Calculated properties

Within r²SCAN, Si on Y's site next to a vacancy of O in cubic Y2O3 (Ia-3) (charge +2, C1 symmetry, local vibrational mode: the 2nd highest of 4) (remark: its lab check passed, but had no case like this) is found to have an ω_harm of 782 cm^-1 and a wavenumber ν̃ in the harmonic approximation (Si-30 replacing Si-28 on the defect's Si site) of 771 cm^-1.
an individual Ta adatom on Ru(0001) at +1.5% (tensile) in-plane biaxial strain was studied in PBEsol (remark: not checked against measurements), where its minimum activation energy for surface diffusion by hopping equals 0.526 eV.
Within PBEsol on HSE06 geometries, C on B's site next to a vacancy of B in BN (F-43m) (charge +1, spin 3/2, about Cs symmetry) is found to have a combined contribution of all boron atoms to the net spin magnetisation of 0.05 electrons, a combined contribution of all carbon atoms to the net spin magnetisation of 0.00 electrons and a combined contribution of all nitrogen atoms to the net spin magnetisation of 2.94 electrons.
CoH(PF₃)₄/CoSi₂(110) with mixed Co/Si termination was studied in optB88-vdW//rev-vdW-DF2 (remark: the same calculation in rev-vdW-DF2 missed its lab check), where its E_ads (negative if bound) equals -0.75 eV and its energy of formation from Co(s), HF(g), PH₃(g) and H₂(g) equals -8.95 eV.
An O atom (bonded to 3 Ga; 3.70 Å from the defect) at an O vacancy with one H 2.4 Å away (charge -1; as H on metal; the missing O was bonded to 4 Ga; the metals nearest to the vacant site are Ga at 1.2 Å, Ga at 1.5 Å, Ga at 3.2 Å, Ga at 3.4 Å and Ga at 3.4 Å) in amorphous Ga2O3 was studied in r²SCAN (remark: not checked against measurements; a learned potential made the glass; metals trap two of the electrons; without the cell's charged background, about 0.2 eV higher per unit of positive charge; with the core hole its sign may differ), where its initial-state O 1s binding energy relative to the average for oxygen in the defect-free film equals -0.42 eV and its initial-state oxygen 1s core-electron binding energy minus that of the same atom without the defect equals 0.04 eV.
the fourth transition state in the aqueous cleavage of the Si-N bond of Si(NHSiH3)(NH2)2-NHSiH3 (a cluster model of silicon nitride) by HF with H3PO4 (3 further explicit waters, etchant at 1 mol/L, its parts already together, associative path; at this point: Si-N breaks) was studied in B3LYP-D4/C-PCM, where its Si(central)–N(leaving) bond length equals 2.755 angstrom and its magnitude of the imaginary vibrational frequency equals 95 cm^-1.
Within r2SCAN-D4/SMD//B3LYP-D4, the aqueous cleavage of the Si-O bond of Si(OH)3-OB(OH)3⁻ (a cluster model of borosilicate glass) by H2PO4⁻ (3 further explicit waters, etchant at 1 mol/L, associative path) (remark: this method missed its lab check; continuum solvation is poor at so high a charge) is found to have a largest free energy barrier at 25 °C measured from the reactants or any preceding minimum of 52.1 kJ mol⁻¹ and a per-bond log10 TST rate (rate in s⁻¹) for 1 M etchant at T = 25 °C of 3.7.
Within ωB97M-V//r2SCAN+rVV10, the ligand transfer F* + SiHCl3 → Cl* + SiHFCl2, which hands Cl to a top La atom (originally bonded to 9 F) on LaF3(0001) (1.33 nm² cell) (remark: not checked against measurements) is found to have an energy of the most stable bound configuration located relative to reactants at infinite separation of -1.45 eV.
The reaction H2O(g) → OH* + H* (dissociative adsorption; OH goes to the Sn atom and H to the Ge atom) at the two atoms of one dimer (bare Ge and bare Sn) on Ge(001)-(2×1) with all other surface sites capped by H (A = 2.56 nm² per surface cell) was studied in RPBE//r2SCAN+rVV10 (remark: r2SCAN+rVV10 missed its lab check on barriers), where its activation barrier relative to the adsorbed state equals 1.10 eV, its transition state energy with respect to the isolated reactants equals 0.89 eV and its energy barrier of the reverse step equals 1.31 eV.
gaseous SiI(NMe2)3 (name: tris(dimethylamino)iodosilane) was studied in binary-encounter-Bethe (BEB) theory on Hartree-Fock orbitals with an ωB97M-V threshold (remark: this method missed its lab check), where its total electron-impact ionization cross section at the peak equals 30.5 Å².
Sc migration by the vacancy mechanism in Nb4N3 (I4/mmm) (on Nb's site, paired with a vacancy of Nb) was studied in optB86b-vdW on r2SCAN geometries (remark: not checked against measurements; activation energies built on it missed their lab check), where its migration barrier within the (001) plane equals 3.72 eV, its upper bound on the migration barrier for three-dimensional diffusion equals 4.48 eV and its energy of the highest solute–vacancy exchange transition state above the lowest-energy solute–vacancy pair equals 3.72 eV.
Within rev-vdW-DF2, a single titanium atom substituted into the molybdenum lattice 0.7 Å beneath the (111) face is found to have a height of Ti relative to the top atomic plane of the clean surface of -0.71 angstrom, a Ti offset from the lattice site of 0.02 angstrom, a shortest d(Ti–Mo) of 2.66 angstrom, a q_Bader(Ti) of 0.84 e and a maximum relaxation distance of any host atom of 0.08 angstrom.
The vacancy–B complex (V_O–B_Si) in hafnium orthosilicate (I4₁/amd) (charge 0, spin 1/2, about Cs symmetry, nucleus: Si with 4 O at 1.62 to 1.64 Å, 2.95 Å from the atom with the most spin) was studied in HSE06, where its atomic spin population (Voronoi partitioning) equals 0.008 electrons, its s-projected spin magnetization within the atom's PAW sphere equals 0.004 electrons, its p-projected spin magnetization within the atom's PAW sphere equals 0.002 electrons and its Nd↑ − Nd↓ in the atom's PAW sphere equals 0.002 electrons.
Within r²SCAN, vacancy-mediated migration of Re in titanium disilicide (Cmcm) (Ti-site substitution plus Ti vacancy, a < c < b cell convention) is found to have a Bader atomic charge of rhenium in the transition-state configuration of -0.58 e, a Re magnetic moment at the saddle point of 0.05 μB, a saddle-point relaxation volume of 2.6 Å3, a minimum Re-Si distance at the transition state of 2.50 angstrom and a minimum Re-Ti distance at the transition state of 3.09 angstrom.
An ordered monolayer of the amine C6H7N (R-NH2 → RNH2*, R = phenyl) on clean RuO₂(110) surface was studied in optB88-vdW on rev-vdW-DF2 geometries (remark: this kind of calculation missed its lab check; r2SCAN+rVV10's magnetism here may be an artefact; at one density or more, without spin, though the layer may be magnetic), where its coverage Γ of lowest E per molecule (tested at 2.55, 3.4 and 5.1) equals 2.55 molecules/nm².
Within r²SCAN, vacancy-mediated migration of Ga in niobium monocarbide (Fm3̄m) (occupying the C lattice site, associated with a missing C atom) (remark: not checked against measurements; activation energies built on it missed their lab check) is found to have a migration energy for three-dimensional diffusion of 2.69 eV and an energy of the highest solute–vacancy exchange transition state above the lowest-energy solute–vacancy pair of 2.69 eV.